Computed values

Ba8RhAu4 in No. 166, neutral Rh_Au center (site 1 of 2), 26-atom supercell, elemental reference states | rev-vdW-DF2 (remark: doubtful: it includes the strain energy of another functional's geometry) | defect formation energy: 2.54 eV